Calculated properties

| Crystal | System | Method | Remark | Difference of the Ru 3d binding energy from that of gaseous RuO4 (the solid's counted from the Fermi level, and the gas's from the vacuum level) [eV] | Core-level Ru 3d binding-energy shift (relative to the mean line inside the electrode without the defect) [eV] |
|---|---|---|---|---|---|
| amorphous SiO2 between Ru(0001) electrodes with 1.1 more O per nm² | Ru atom (bonded to 1 O at 1.93 Å and 9 Ru at 2.55 to 2.77 Å; bonded to the added O; 4.1 Å into the electrode from the electrode's other outer plane) at interstitial O (3.5 Å into the electrode from the electrode's outer plane) in a stack | r2SCAN ΔSCF | atoms' shifts narrowly missed their lab check; one small model of the interface | -14.93 | 0.19 |